{"compound": "amorphous InGaZnO4 of low density (5.24 g/cm³)", "system": "O atom (bonded to 2 Ga and 1 Zn; to 2 Ga and 2 Zn without the defect; 2.90 Å from the defect) at an O vacancy (charge +2; the missing O was bonded to 2 Ga and 1 Zn; nearest metals Ga at 2.3 Å, Ga at 2.8 Å, Zn at 3.4 Å and In at 4.0 Å)", "method": "r2SCAN", "remark": "such values missed their lab check; a learned potential made the glass", "C_Q(¹⁷O) [MHz]": -4.72, "quadrupole asymmetry parameter η": 0.40}
{"compound": "a-In–Ga–Zn–O with cation ratio In:Ga:Zn = 1:3:2", "system": "O atom (bonded to 1 In and 3 Zn; 3.35 Å from the defect) at an O vacancy (charge 0; the missing O was bonded to 2 Ga and 1 Zn; nearest metals Ga at 1.6 Å, Ga at 1.7 Å, Zn at 1.8 Å, Ga at 3.7 Å and Zn at 3.9 Å)", "method": "HSE06 on r2SCAN geometries", "remark": "such values missed their lab check; a learned potential made the glass; the sign means little, as η is near 1", "C_Q(¹⁷O) [MHz]": -2.77}
{"compound": "a-In–Ga–Zn–O with cation ratio In:Ga:Zn = 2:1:2", "system": "O atom (bonded to 3 In; 3.59 Å from the defect) at an O vacancy holding one H (charge +1; as H on metal; the missing O was bonded to 1 In, 1 Ga and 1 Zn; nearest metals Ga at 1.6 Å, Zn at 2.0 Å, In at 2.4 Å, Zn at 3.5 Å and Zn at 3.7 Å)", "method": "LAK on r2SCAN geometries", "remark": "such values missed their lab check; a learned potential made the glass", "C_Q(¹⁷O) [MHz]": 2.78}
{"compound": "amorphous In2O3 (a-In2O3)", "system": "O atom (bonded to 4 In at 2.13 to 2.50 Å) (the lower in coupling of 2 such), undefected host, quenched structure no. 1", "method": "r2SCAN with semicore states", "remark": "such values missed their lab check; a learned potential made the glass", "C_Q(¹⁷O) [MHz]": 1.31}
{"compound": "amorphous In-Ga-Zn oxide (In:Ga:Zn = 3:1:1)", "system": "O atom (bonded to 2 In, 1 Ga and 1 Zn at 1.98 to 2.31 Å), defect-free, quenched sample 2", "method": "LAK on r2SCAN geometries", "remark": "such values missed their lab check; a learned potential made the glass", "C_Q(¹⁷O) [MHz]": 3.48}
{"compound": "a-InGaO (In:Ga = 2:1)", "system": "O atom (bonded to 1 In and 2 Ga at 1.84 to 2.07 Å), undefected host, quenched structure no. 1", "method": "HSE06 on r2SCAN geometries", "remark": "such values missed their lab check; a learned potential made the glass", "C_Q(¹⁷O) [MHz]": 5.51}
{"compound": "a-In–Ga–Zn–O with cation ratio In:Ga:Zn = 3:1:2", "system": "O atom (bonded to 3 In and 1 Zn at 2.05 to 2.40 Å), undefected host, quenched structure no. 2", "method": "LAK on r2SCAN geometries", "remark": "such values missed their lab check; a learned potential made the glass", "C_Q(¹⁷O) [MHz]": 3.93}
{"compound": "a-In–Ga–Zn–O with cation ratio In:Ga:Zn = 4:2:3", "system": "O atom (bonded to 1 In and 3 Zn; 2.87 Å from the defect) at interstitial H (charge -1; as a hydroxyl; nearest metals Zn at 2.7 Å, Ga at 2.7 Å, Zn at 2.7 Å, In at 2.8 Å and In at 3.0 Å)", "method": "LAK on r2SCAN geometries", "remark": "such values missed their lab check; a learned potential made the glass; metals trap two of the electrons, and in HSE06 such forms are almost never as stable as charge +1; includes a lasting rearrangement of the glass", "C_Q(¹⁷O) [MHz]": 2.08}